Computed values

According to vdW-DF-C09, ordered Sn0.75Ge0.25O2 (#71) ((100) plane strained biaxially by +1%) has a reciprocal of the direction-averaged inverse hole effective mass of 1.418 m_0. According to mBJ, zinc orthovanadate (#64) has a reciprocal of the direction-averaged inverse hole effective mass of 2.086 m_0.